DFT results

Formula & Symmetry & Method & Remark & Optical constant k at λ = 193 nm \\
\hline
graphite (C) & P63/mmc & rev-vdW-DF2 & doubtful & 0.460 \\